Simulation summary

* oxygen vacancy in amorphous In–Ga–Zn–O (In:Ga:Zn = 3:1:1), Fermi energy at E_C, chemical potential set by ½O2: HSE06 (relaxed in HSE06) (remark: a learned potential made the glass; not checked against measurements) standard deviation over samples of the formation energy at the most stable site (charge +2) 0.36 eV, standard deviation over samples of the formation energy at the most stable site (charge 0) 0.14 eV
* amorphous-phase InGaZnO4, O atom (bonded to 2 In and 1 Ga; 3.48 Å from the defect) at an O vacancy holding one H (charge -1; as H on metal; the missing O was bonded to 3 In and 1 Ga; nearest metals Ga at 1.5 Å, Zn at 1.9 Å, Ga at 2.2 Å, Zn at 3.2 Å and Ga at 3.3 Å): LAK on r2SCAN geometries (remark: such values missed their lab check; a learned potential made the glass; metals trap two of the electrons, and in HSE06 such forms are almost never as stable as charge +1) quadrupole coupling C_Q of ¹⁷O 5.08 MHz
* GeClBr⁺ formation from gas-phase GeCl2Br (e⁻ + GeCl2Br → GeClBr⁺ + Cl + 2e⁻): r2SCAN-D4//ωB97X-D3(BJ) (remark: not checked against measurements) thermochemical threshold energy at 0 K 11.91 eV
* gaseous ZnMe(SiH3), name: methyl(silyl)zinc: ωB97X-D3(BJ) zero-point energy 1.628 eV
* hexagonal gallium(III) nitride, vacancy–phosphorus defect pair (V_N–P_N), charge -1, atom: N with 4 Ga at 1.89 to 1.99 Å, 3.4 Å from the defect: HSE06 ΔSCF on r2SCAN geometries (remark: such values missed their lab check) core-level N 1s binding-energy shift (relative to the perfect crystal) -0.88 eV
* Si(111) with one H on each top Si atom, etch step (*Si)SiCl3 + HF(g) → *SiH + SiCl3F(g) (HF breaking the last Si-Si back bond), in-plane supercell area: 1.15 nm2: ωB97M-V//r2SCAN+rVV10 (remark: not checked against measurements) adsorption energy before reaction (negative if bound) -0.19 eV, reaction energy (from the separated reactants to the separated products) -0.96 eV, reaction energy (from the separated reactants to the adsorbed products, before desorption) -1.14 eV, desorption energy of the gaseous product 0.18 eV
* quartz (silicon dioxide) (P3221), oxygen–phosphorus defect pair (O_i–P_Si), charge +1, C1 symmetry, local vibrational mode: the highest of 2, shared by the defect's P and O, in a phonon gap: r2SCAN (remark: its lab check passed, but had no case like this) harmonic wavenumber 1016 cm-1, harmonic wavenumber (¹⁸O in place of ¹⁶O at the defect's O) 990 cm-1, harmonic wavenumber (¹⁸O in place of ¹⁶O at an O 1.47 Å from the defect's O) 1005 cm-1
* clean (001) surface of C54-type TiSi2, reaction [C6H6N]* + MoCl5 → Cl* + [C6H6N]MoCl4 at a full inhibitor layer of aniline (bound by aniline → C6H6N* + H*; 4.5 per nm²), at a gas pressure of 10 Pa, in a 1.57 nm² simulation cell: transition-state theory on optB88-vdW//r2SCAN+rVV10 (remark: not checked against measurements; from a constrained structure, not a true saddle; the adsorbed precursor is ionized, so this holds only at about one per cell; the slab has a lower form; with estimated vibrations) Arrhenius activation energy of the reaction from the adsorbed state (400 °C) 2.12 eV, log10 of the rate constant of the reaction from the adsorbed state in s⁻¹ (400 °C) -3.3
* cubic TaC (tantalum monocarbide) (Fm-3m), vacancy-mediated aluminum diffusion, substitutional on the C site, paired with V_C: RPBE on r2SCAN geometries (remark: not checked against measurements) solute-vacancy binding energy (positive if they attract) 0.13 eV
* amorphous indium zinc oxide with an atomic In:Zn ratio of 1:3, Zn atom (bonded to 4 O at 1.86 to 2.08 Å), melt-quench model no. 4, without defects: r2SCAN (remark: such values missed their lab check; a learned potential made the glass) quadrupole coupling C_Q of ⁶⁷Zn -27.9 MHz, field-gradient asymmetry η 0.61
* V_O–2H complex near the a-Al2O3/bixbyite In2O3(001) interface, z = 5.2 Å into amorphous Al2O3, with z = 0 at interface 1: HSE06 (remark: one site in one model; a nearby site is lower; a lower state of another sort isn't counted; a lower structure may be missing; the passivant doesn't stay bonded at the defect; binding against interstitial H probably comes from the glass's unlike sites, not an attraction; includes a wider rearrangement of the stack; not checked against measurements) binding energy (positive if bound) relative to 2 separate atoms of interstitial H 4.9 Å into the amorphous Al2O3 (Fermi level at mid-gap of bixbyite In2O3) 0.86 eV
* Mo growth on Mo(110) by thermal ALD with alternating Mo(N(CH3)2)4 and (CH3)3CNH2 pulses, doses: 10 Pa for 2 s then 100 Pa for 10 s, with 5 s purges: a mean-field microkinetic model on RPBE//rev-vdW-DF2 (worse than guessing on published processes) (remark: this model missed its lab check; the model has no sink for the precursor's carbon, so any that stays limits growth; saturation is unsure, as dense layers rebuild the surface; no growth of Mo, with solid Mo2C favoured; that may be false, as this functional puts deposition too far uphill) net Mo growth per cycle (100 °C) 0.00 atoms/nm², net Mo growth per cycle (200 °C) 0.00 atoms/nm², net Mo growth per cycle (300 °C) 0.00 atoms/nm², net Mo growth per cycle (400 °C) 0.00 atoms/nm²
* W (Im-3m), r2SCAN structure: PBEsol mean Fermi velocity 9.68 ×10⁵ m/s
* amorphous mixed oxide of indium, gallium and zinc in the atomic proportions 2:2:1, O atom (neighbours Ga at 1.82 Å (which has 4 O), Ga at 1.86 Å (4 O), In at 2.16 Å (4 O); 2.82 Å from the defect) at interstitial H (charge -1; as H on metal; nearest metals In at 1.7 Å, Ga at 2.5 Å, Ga at 2.6 Å, Zn at 3.2 Å and Ga at 3.3 Å): r2SCAN (remark: not checked against measurements; a learned potential made the glass; usually not the lowest form at this charge; includes a lasting rearrangement of the glass; without the cell's charged background, about 0.2 eV higher per unit of positive charge; with the core hole its sign may differ) initial-state O 1s binding-energy shift (relative to its element's mean in the defect-free film) -0.18 eV, initial-state O 1s binding-energy shift (relative to the same atom without the defect) -0.41 eV
* gaseous PH2, name: phosphorus dihydride: binary-encounter-Bethe (BEB) theory on Hartree-Fock orbitals with an ωB97M-V threshold (remark: not checked against measurements) electron-impact ionization rate coefficient (Maxwellian electrons, kT = 2 eV) 1.8e-16 m³/s, electron-impact ionization rate coefficient (Maxwellian electrons, kT = 3 eV) 1.4e-15 m³/s, electron-impact ionization rate coefficient (Maxwellian electrons, kT = 5 eV) 8.4e-15 m³/s, electron-impact ionization rate coefficient (Maxwellian electrons, kT = 10 eV) 3.9e-14 m³/s
* a-Al2O3 (7.2 OH/nm²), reaction O-H* + Ru(tmm)(CO)3 → O-Ru(CO)3(tmm·H)* (Ru(tmm)(CO)3 = tricarbonyl(trimethylenemethane)ruthenium) at a full inhibitor layer of aniline (bound by aniline + OH* → C6H6N* + H2O; 4.5 per nm²), at a gas pressure of 10 Pa, in a 1.11 nm² simulation cell: transition-state theory on r2SCAN+rVV10 (remark: not checked against measurements; from a constrained structure, not a true saddle; one patch of a glass that a learned potential made; the final products' energy is unknown; the slab has a lower form; with estimated vibrations) log10 of the net rate per site in s⁻¹, ignoring competing reactions (150 °C) -96.5, log10 of the net rate per site in s⁻¹, ignoring competing reactions (250 °C) -78.4, log10 of the net rate per site in s⁻¹, ignoring competing reactions (350 °C) -66.1